{"formula": "Mn5Fe2Ni3", "sg": "P4/mmm", "xc": "LDA (VWN)", "density of states within about 0.2 eV of the Fermi energy [states/eV per atom]": 1.144, "spin polarisation in the vicinity of the Fermi level [%]": 14.69, "largest single-site spin moment (m_max) [Bohr magnetons]": 3.214}
{"formula": "USiS", "sg": "P4/nmm", "case": "(001) in-plane biaxial strain of +1.6%", "xc": "LDA (VWN)", "density of states within about 0.2 eV of the Fermi energy [states/eV per atom]": 1.755, "spin polarisation in the vicinity of the Fermi level [%]": 62.21, "largest single-site spin moment (m_max) [Bohr magnetons]": 1.410}